| Formula | Functional | Remark | Minimum adsorbate–surface Si–W distance [angstrom] | Minimum adsorbate–surface H–W distance [angstrom] | Oxygen–hydrogen bond length in the adsorbate [angstrom] | Oxygen–silicon bond length in the adsorbate [angstrom] | Longest Si-H bond length in the adsorbate [angstrom] |
|---|---|---|---|---|---|---|---|
| SiH3OH adsorbed on the W (110) facet | rev-vdW-DF2 | some starts fell apart, so it may be short-lived | 2.51 | 1.82 | 0.97 | 1.65 | 1.76 |